α-quartz SiO₂(0001) with 9.7 geminal silanols per nm² after addition of 4.2 HCl per nm², recoil ejection of HCl from the surface, HCl given 0.381 eV along the outward surface normal as one unit, without covalent bonds to the substrate, H 0.93 Å beneath the top atom, 1.44 nm² cell, T = 0 K, one MD run by r²SCAN molecular dynamics (remark: may be off, as the trajectory didn't conserve energy well) => largest force drawing HCl back toward the surface 0.10 eV/Å, upward displacement of the HCl at maximum restoring force 1.34 Å, HCl desorption angle, measured from the normal as it comes clear 31 deg, in-plane translational energy of HCl on leaving the surface 0.02 eV, kinetic energy of the HCl group about its centre of mass as it comes free 0.00 eV, kinetic energy Ek of the slab as the HCl comes free of the surface 0.03 eV